DFT results

Zn2Sn2Sb3P (C2), temperature: 600, bands: hse06, doping: 19
functional: r2SCAN's bands fitted to HSE06's (with spin-orbit coupling)
bandgap of the input band structure (HSE06 with spin-orbit coupling, negative if the bands overlap): 0.47 eV

PbZrO<sub>4</sub> (P2/c), temperature: 300, bands: hse06, doping: 18
functional: r2SCAN's bands fitted to HSE06's (with spin-orbit coupling)
bandgap of the input band structure (HSE06 with spin-orbit coupling, negative if the bands overlap): 3.29 eV

BaPbHf2O6 (R3), temperature: 900, bands: hse06, doping: 19
functional: r2SCAN's bands fitted to HSE06's (with spin-orbit coupling)
bandgap of the input band structure (HSE06 with spin-orbit coupling, negative if the bands overlap): 4.65 eV

Ag<sub>2</sub>ZnGeTe<sub>4</sub> (I-4), temperature: 300, bands: hse06, doping: 19
functional: r2SCAN's bands fitted to HSE06's (with spin-orbit coupling)
bandgap of the input band structure (HSE06 with spin-orbit coupling, negative if the bands overlap): 0.86 eV

HgCd<sub>4</sub>S<sub>5</sub> (R3m)
functional: r2SCAN's bands fitted to HSE06's (with spin-orbit coupling)
bandgap of the input band structure (HSE06 with spin-orbit coupling, negative if the bands overlap): 1.51 eV

CdZnGe<sub>2</sub>P<sub>4</sub> (I-4), temperature: 600, bands: hse06, doping: 19
functional: r2SCAN's bands fitted to HSE06's (with spin-orbit coupling)
bandgap of the input band structure (HSE06 with spin-orbit coupling, negative if the bands overlap): 1.85 eV

chalcostibite CuSbS2 (Pnma), temperature: 600, bands: hse06, doping: 19
functional: r2SCAN's bands fitted to HSE06's (with spin-orbit coupling)
bandgap of the input band structure (HSE06 with spin-orbit coupling, negative if the bands overlap): 1.60 eV

PbGeO3 (R-3), temperature: 900, bands: hse06, doping: 21
functional: r2SCAN's bands fitted to HSE06's (with spin-orbit coupling)
bandgap of the input band structure (HSE06 with spin-orbit coupling, negative if the bands overlap): 3.67 eV

CuGePS (R3m), temperature: 600, bands: hse06, doping: 19
functional: r2SCAN's bands fitted to HSE06's (with spin-orbit coupling)
bandgap of the input band structure (HSE06 with spin-orbit coupling, negative if the bands overlap): 0.63 eV

CsZnTiOF<sub>5</sub> (Imma)
functional: r2SCAN's bands fitted to HSE06's (with spin-orbit coupling)
bandgap of the input band structure (HSE06 with spin-orbit coupling, negative if the bands overlap): 4.95 eV

Zn4Se3S (P-43m), temperature: 600, bands: hse06, doping: 19
functional: r2SCAN's bands fitted to HSE06's (with spin-orbit coupling)
bandgap of the input band structure (HSE06 with spin-orbit coupling, negative if the bands overlap): 2.53 eV

AgInTeSe (I212121), temperature: 600, bands: hse06, doping: 19
functional: r2SCAN's bands fitted to HSE06's (with spin-orbit coupling)
bandgap of the input band structure (HSE06 with spin-orbit coupling, negative if the bands overlap): 0.81 eV